| Formula | Symmetry | System | Theory | Remark | Result |
|---|---|---|---|---|---|
| Ca2MgNi2 | Immm | (100) surface, 8.3 Å film | vdW-DF-cx | doubtful: it includes the strain energy of another functional's geometry | surface energy 1.08 J/m^2 |
| NbRhPtPd | No. 119 | - | DFT (PBEsol) | - | B_0 263 GPa |
| YMn6Sn6 | No. 191 | Fe_Mn center, on 1 of 18 sublattice sites | r²SCAN+rVV10 | - | electronic density of states near the Fermi level (within about 0.4 eV) 0.624 states/eV per atom; spin polarization near the Fermi level -40.20 %; net spin magnetisation per cell 61.16 μ_B; maximum local spin moment 3.811 μ_B |
| (100) SrScSn surface | No. 129 | 9.5 Å slab | r2SCAN meta-GGA | - | electron affinity (EA) 2.95 eV |
| (100) Sc4SiTe3 surface | No. 139 | 11.4 Å slab | GAM | doubtful: it includes the strain energy of another functional's geometry | surface energy 0.19 J/m^2 |
| Sc5Si2Sb | No. 69 | Nb_Sc center (9-fold site), on 1 of 20 sublattice sites | r2SCAN meta-GGA | - | energy of substitution 0.68 eV |
| (10-11) MnSn surface | No. 191 | 10.6 Å slab | MACE-MPA-0 (machine-learned potential) | - | surface energy 1.20 J/m^2 |
| Y2HfN3 | No. 139 | La_Y center, on 1 of 10 sublattice sites | r2SCAN meta-GGA | - | electronic density of states near the Fermi level (within about 0.4 eV) 0.182 states/eV per atom |